{"formula": "Pt6Se5STe6", "sg": "P31m", "xc": "PBE+D3(BJ)", "theoretical band gap [eV]": 0.0}
{"formula": "defect stannite HgIn2Te4", "xc": "r²SCAN", "bulk modulus [GPa]": 27, "experiment": "bulk modulus = 29.9 GPa (defect stannite, single crystal, 77 K or room temperature, ultrasonic pulse superposition)"}
{"formula": "TiSi", "sg": "Cmmm", "case": "(010) surface, 6.3 Å film", "xc": "r²SCAN", "work function [eV]": 3.5}
{"formula": "ordered Sn0.5Si0.5O2", "case": "(100) surface slab, ca. 9 Å thick, in the ordered crystal's own setting", "xc": "HSE06@PBE", "theoretical smallest direct gap [eV]": 3.587}
{"formula": "In2Ga2PSbAs2", "sg": "C2", "xc": "revPBE", "remark": "doubtful: it includes the strain energy of another functional's geometry", "energy of mixing from In2Ga2PAs3 and In2Ga2PSb3 in the C2 structure [meV/atom]": 6.424}
{"formula": "CaHfSi2", "sg": "Amm2", "case": "(010) slab, film thickness 6.0 Å", "xc": "LDA", "density of states at the Fermi level [states/eV per atom]": 0.842}
{"formula": "SnHfGeSiO8", "sg": "Pm", "xc": "PBEsol", "transverse speed of sound in a polycrystal [km/s]": 4.112, "elastic Debye temperature [K]": 624.6}
{"formula": "TiCrSb2", "sg": "P-3m1", "case": "(10-10) surface, 14.0 Å film", "xc": "PBEsol", "density of states within about 0.2 eV of the Fermi level [states/eV per atom]": 0.577, "spin polarisation near the Fermi level [%]": 2.86, "largest spin moment on one atom [μB]": 2.796}
{"formula": "ScZnInO4", "sg": "R3m", "case": "(11-20) slab, film thickness 8.5 Å", "xc": "LDA", "electron affinity [eV]": 3.9}
{"formula": "L10 CoPt", "sg": "P4/mmm", "case": "(110) slab, film thickness 3.8 Å", "xc": "PBEsol", "net moment [μB per atom]": 1.3}
{"formula": "PdAu", "sg": "P4/nmm", "xc": "RPBE", "mean Fermi velocity [10⁵ m/s]": 3.920}
{"formula": "Ge4SnSiN8", "sg": "Pm", "xc": "PET-OMAD-S (machine-learned potential)", "volume [Å³ per atom]": 13}